DFT results

| Formula | Symmetry | Functional | Volume per atom [Å³ per atom] |
|---|---|---|---|
| Th2MoC2 | C2/m | r2SCAN meta-GGA | 18.7 |